Calculated properties

1. Fe₂Ga (#164): r2SCAN meta-GGA density 8.11 g/cm³, energy above competing phases 5 meV/atom, cohesive energy 4.17 eV/atom, states at Fermi level 0.31 per eV per atom
2. BaYCuS₃ (#63): r2SCAN meta-GGA bulk modulus 58 GPa
3. Ca₂Sc₈Pt₉ (#166), interstitial He: r2SCAN meta-GGA binding energy of one added He atom -0.86 eV, volume that one added He atom takes up 5.5 Å³, change of the cell's net moment with one He atom added 0.00 μB
4. Ti5PtB8 (Pmmm): r2SCAN meta-GGA shear modulus 213 GPa, Young's modulus 498 GPa
5. Cu7Zr16N16Se12 (Pm): r2SCAN meta-GGA density 6.44 g/cm³, energy above competing phases 38 meV/atom, cohesive energy 5.90 eV/atom, states at Fermi level 0.07 per eV per atom
6. NaLi₂SrCaPN₄ (#4): an estimate of Ce³⁺'s light (r2SCAN+U ΔSCF and a learned potential's force constants, scaled to measurement) estimated energy of Ce³⁺'s 5d-4f emission 1.58 eV
7. In15GaN16 (P3m1): HSE06 hybrid DFT calculated band gap with spin-orbit coupling 0.79 eV
8. K6TeS2 (Immm): HSE06 hybrid DFT calculated least direct gap 2.92 eV, calculated band gap with spin-orbit coupling 2.78 eV, density 2.08 g/cm³, energy above competing phases 17 meV/atom
9. TaOsIr2 (Cmcm): r2SCAN meta-GGA density 21.15 g/cm³, energy above competing phases 15 meV/atom, cohesive energy 8.13 eV/atom, states at Fermi level 0.65 per eV per atom
10. Ag₂Te (#19): r2SCAN+rVV10 density 8.34 g/cm³, energy above competing phases 6 meV/atom, cohesive energy 3.01 eV/atom; vs lab value: Ag2Te (P21/c): cohesive energy = 2.82 eV per atom (heats of formation); Ag2Te (hessite, P21/c): density = 8.4 g/cm³ (calculated from X-ray cell)
11. InPaO₃ (#160): r2SCAN+rVV10 shear modulus 40 GPa, Young's modulus 106 GPa
12. YHf₂WRe₅ (#63), (111) facet: r2SCAN meta-GGA surface energy 2.85 J/m²
13. Zn₄Be₁₆Se₁₉ (#82): evGW0 from r2SCAN least direct gap by evGW0 3.93 eV
14. Cs₃Mo₁₂O₃₆(AsO₄) (#197): r2SCAN+U calculated least direct gap 2.62 eV
15. Sr4O3F2 (R-3m): r2SCAN meta-GGA formation energy -3.35 eV per atom
16. Li₂MgAl₂₀ (#139): r2SCAN meta-GGA magnetic moment 0.00 μB per atom